With DD-RSH-CAM, we obtain for the point defect C_O in rutile germanium dioxide (P4_2/mnm) a distance between C and its nearest neighbor O in the +6 charge state of 1.24 Å, a magnitude of the C displacement from its lattice site for defect charge +6 of 1.69 Å, a distance between C and its nearest neighbor O in the +4 charge state of 1.39 Å, a magnitude of the C displacement from its lattice site for defect charge +4 of 1.86 Å, a distance between C and its nearest neighbor O in the +2 charge state of 1.46 Å and a magnitude of the C displacement from its lattice site for defect charge +2 of 1.33 Å.